Calculated properties

Task: estimate the HSE06 on r²SCAN geometries result for an O atom (bonded to 2 In and 1 Ga; 2.64 Å from the defect) at interstitial H (charge -1; as H on metal; nearest metals Zn at 1.7 Å, In at 1.9 Å, Zn at 2.9 Å, In at 2.9 Å and In at 3.4 Å) in InGaZnO4 in a low-density amorphous state at 5.53 g/cm³ (remark: such values missed their lab check; a learned potential made the glass; usually not the lowest form at this charge).
Answer: electric quadrupole coupling constant C_Q of the O-17 nucleus 5.86 MHz